Simulation summary

Calculations on YAlSi3 (No. 74) (wavelength: 300, thickness: 10) with DFT-PBEsol yield a yellowness b* of 2, a chroma C* of 2, a share of sunlight that a flat surface absorbs of 24 %, a transmittance of daylight through a film 10 nm thick of 13 %, a width of the hyperbolic range of photon energy of 0.00 eV and a contrast of the reflectance between polarisations at 300 nm of 9 points. Calculations on Pb2InTe3 (No. 164) with r2SCAN+rVV10 yield a magnetic moment of 0.00 μB per atom. Calculations on Li2PtAu (I4/mmm) with r2SCAN+rVV10 yield a formation energy of -0.52 eV per atom. With DFT-r2SCAN, we obtain for L12 TaIr3 (No. 221) a resistivity at 300 K of a square wire 8 nm wide in r2SCAN of 25.3 μΩ cm.